| crystal | system | functional | remark | exit energy of the reflected Kr [eV] | E_out/Ein for reflected Kr [%] | θ_out of reflected Kr w.r.t. the surface normal [degrees] | deflection angle of the reflected Kr from its incoming direction [degrees] |
|---|---|---|---|---|---|---|---|
| bare α-quartz SiO2(0001) with surface bonds closed into ≡Si–O–Si≡ bridges | one impact of a neutral 25 eV Kr atom, incident along the normal, aimed at a point 0.1 Å from the highest Si atom, on a line that passes 1.57 Å from O at the top and 1.51 Å from O 0.1 Å below the top, slab at 0 K | r2SCAN molecular dynamics | not checked against measurements; one trajectory, not a mean | 1.03 | 4.1 | 23 | 157 |